{"compound": "C8H6N2O2Te4", "space_group": "No. 2", "system": "under an applied pressure of 4 GPa", "method": "r2SCAN+D3(BJ)", "density of states within about 0.4 eV of the Fermi energy [states/eV per atom]": 0.048}
{"compound": "Ag2As2Ba", "space_group": "No. 139", "method": "LAK", "density of states within about 0.2 eV of the Fermi energy [states/eV per atom]": 0.299}
{"compound": "Al3FeSc4", "space_group": "No. 123", "system": "(001) in-plane biaxial strain of +0.8%", "method": "OFR2", "atomic volume [Å^3/atom]": 18.0}
{"compound": "Ag3NO3Se", "space_group": "No. 161", "system": "+1.5% uniaxial deformation along [1-100], cell otherwise fixed", "method": "r²SCAN", "calculated bandgap energy [eV]": 0.89}